* RuCo<sub>2</sub>Si<sub>6</sub> (ruthenium cobalt silicide) in No. 164: DFT (PBE) formation enthalpy -0.38 eV/atom
* CdCu<sub>2</sub>ZnO<sub>4</sub> (cadmium copper zinc oxide) in No. 25: MACE-MPA-0 (machine-learned potential) (remark: without LO-TO splitting) highest phonon wavenumber at q = 0 (without LO–TO splitting) 459 1/cm
* TiCoCu2 in Pmmm: DFT (PBEsol) magnetic moment per atom 0.11 μB per atom
* ErTlTe<sub>2</sub> (erbium thallium telluride) in No. 166: DFT (PBEsol) lattice parameter a 4.386 Å, lattice parameter c 23.44 Å, mass density 7.997 g/cm^3, mean NN distance 3.130 Å; vs expt.: a = 4.43, c = 24.24 Å (α-NaFeO2 type), density = 7.58 g/cm³ (α-NaFeO2 type, X-ray density)
* RhNiAs in P4/nmm: DFT-LDA N(E) within ~0.2 eV of E<sub>F</sub> 0.163 states/eV per atom
* In<sub>2</sub>GaAlN<sub>4</sub> (indium gallium aluminum nitride) in No. 8, +1.5% [100] uniaxial strain: GLLB-SC theoretical direct band gap 1.331 eV
* Nb2InC MAX phase in P63/mmc, +1.5% biaxial strain in the (11-20) plane, other dimensions held: WC N(E) within ~0.2 eV of E<sub>F</sub> 0.476 states/eV per atom
* ordered CdS<sub>0.625</sub>Se<sub>0.375</sub> in No. 6, +0.5% [001] uniaxial strain: DFT-LDA distance from Se to its farthest first-shell neighbor 2.614 Å, ⟨ε<sub>⊥</sub>⟩ -0.190 %
* ordered InP<sub>0.25</sub>Sb<sub>0.75</sub> in No. 25: DFT (PBEsol) V/N 32.1 Å³/atom
* TaVO<sub>5</sub> (tantalum vanadium oxide) in No. 63, constrained to the TaNbO<sub>5</sub> lattice: HSE06 hybrid DFT theoretical direct band gap 1.195 eV
* Hf<sub>3</sub>SnO<sub>8</sub> (hafnium tin oxide) in No. 215: r2SCAN meta-GGA V/N 11.1 Å³/atom
* In2AlN3 in P3m1: AM05 theoretical band gap E<sub>g</sub> 0.34 eV
* K3MoBr6 in Fm-3m: LAK theoretical band gap E<sub>g</sub> 2.66 eV
* potassium tetrafluoroscandate in No. 119: GW (G₀W₀@PBE) theoretical direct band gap 10.37 eV
* Na<sub>4</sub>VO<sub>4</sub> (sodium vanadium oxide) in No. 82: DFT (PBEsol) mass density 2.155 g/cm^3, mean NN distance 1.977 Å, lattice parameter a 7.975 Å, lattice parameter c 5.014 Å, average distance from the Na site to its 3 nearest neighbors 2.302 Å
* nickel phosphorus triselenide in No. 146, +1.5% (0001) biaxial strain: TASK magnetic moment per atom 0.00 μB per atom
* demicheleite-(Br) (bismuth sulfobromide), +2.25% [010] uniaxial strain: PBE0@PBE theoretical band gap E<sub>g</sub> 3.11 eV; vs expt.: unstrained BiSBr (Pnma): optical gap = 1.96 eV (optical absorption)
* Mg5STe4 in R3m: DFT (PBE) conduction-band effective mass 0.23 mₑ
* Bi<sub>2</sub>RuFeO<sub>6</sub> (bismuth ruthenium iron oxide) in No. 146: DFT (PBEsol) (remark: not the ground state) V/N 12.1 Å³/atom
* cubic aluminum arsenide, -1% [111] uniaxial strain: GW (G₀W₀@PBE) theoretical direct band gap 2.451 eV; vs expt.: unstrained AlAs (F-43m): smallest direct gap = 2.9 eV (300 K)
* PdRhCo<sub>4</sub>Pt<sub>2</sub> intermetallic in No. 10: r2SCAN meta-GGA N(E) within ~0.2 eV of E<sub>F</sub> 0.849 states/eV per atom, spin polarisation of the electronic states near the Fermi level -64.42 %, maximum atom-resolved spin moment 2.074 Bohr magnetons
* MgSnSSe in No. 160: DFT-LDA formation enthalpy -0.99 eV/atom
* Si5C2Ge2Sn in R3m: DFT (PBEsol) N(E) within ~0.2 eV of E<sub>F</sub> 0.270 states/eV per atom
* LuMn<sub>4</sub>Al<sub>8</sub> intermetallic in No. 139, [110]–[001] shear strain: +2.4%: DFT (PBEsol) N(E) within ~0.4 eV of E<sub>F</sub> 0.666 states/eV per atom, total energy per atom referenced to zero strain 2.167 meV/atom, tangential stress 2.049 GPa